We ran ωB97X-D3(BJ) on gaseous InMe(PH3) (name: methyl(phosphine)indium) and found that its ZPE correction is 1.629 eV.

When a two-atom system of uncharged Cr and Ba in free space (lowest-lying electronic state obtained) is calculated with scalar-relativistic r2SCAN, the energy gap between the two lowest electronic configurations found at 2.6 Å is 0.14 eV and the energy gap between the two lowest electronic configurations found at 2.8 Å is 0.10 eV.